crystal & symmetry & system & method & remark & result \\
\hline
Mg2SnSiP4 & I-4, tetragonal & As atom occupying a Si lattice site, in the growth that favours it most & r2SCAN with HSE06 band edges & - & formation energy at the VBM for charge state +1 0.14 eV; formation energy at the VBM for charge state 0 1.74 eV; formation energy at the VBM for charge state -1 3.75 eV \\
FeAs4 & C2221, orthorhombic & self-trapped hole & r²SCAN & no self-trapped carrier was found & polaron binding energy 0.00 eV \\
CeAu4Cd2(100) surface & I4/mmm, tetragonal & top layer half a layer of CeCd2, then 2 Au & r²SCAN & - & outward shift δz of outer Ce atoms with respect to mid-slab -0.45 Å; outward shift δz of outer Cd atoms with respect to mid-slab -0.32 Å \\
bixbyite In2O3 & Ia-3, cubic & defect pair of interstitial H and a N atom occupying an O lattice site & HSE & - & (0/+3) transition level above the valence band 1.09 eV; (0/+3) transition level below the conduction band 1.52 eV \\